First-principles data

- amorphous In-Ga-O with In:Ga = 3:1, O atom (bonded to 2 In and 1 Ga; 3.99 Å from the defect) at an O vacancy (charge +2; the missing O was bonded to 3 In; nearest metals In at 2.3 Å, In at 2.5 Å, In at 2.6 Å, In at 2.6 Å and Ga at 3.5 Å): HSE06 on r²SCAN geometries (remark: such values missed their lab check; a learned potential made the glass) ¹⁷O quadrupole coupling constant (C_Q) 5.81 MHz
- InGaZnO4 in a low-density amorphous state at 5.24 g/cm³, O atom (bonded to 2 In, 1 Ga and 1 Zn at 1.98 to 2.13 Å), undefected host, quenched structure no. 2: r2SCAN (remark: such values missed their lab check; a learned potential made the glass) ¹⁷O quadrupole coupling constant (C_Q) -2.35 MHz, EFG asymmetry parameter η 0.38
- amorphous In-Zn-O with In:Zn = 1:1, O atom (bonded to 2 In and 1 Zn; 3.01 Å from the defect) at an O vacancy (charge 0; the missing O was bonded to 2 In and 1 Zn; nearest metals In at 1.7 Å, Zn at 2.0 Å, In at 2.2 Å, In at 3.1 Å and Zn at 3.8 Å): r2SCAN (remark: such values missed their lab check; a learned potential made the glass; the sign means little, as η is near 1) ¹⁷O quadrupole coupling constant (C_Q) -4.54 MHz, EFG asymmetry parameter η 0.90
- amorphous Ga-Zn-O with Ga:Zn = 2:1, O atom (bonded to 2 Ga and 1 Zn; to 2 Ga and 2 Zn without the defect; 2.88 Å from the defect) at an O vacancy holding one H (charge +1; as H on metal; the missing O was bonded to 2 Ga and 1 Zn; nearest metals Ga at 1.8 Å, Zn at 2.2 Å, Ga at 2.8 Å, Ga at 3.1 Å and Ga at 3.3 Å): HSE06 on r²SCAN geometries (remark: such values missed their lab check; a learned potential made the glass) ¹⁷O quadrupole coupling constant (C_Q) 4.24 MHz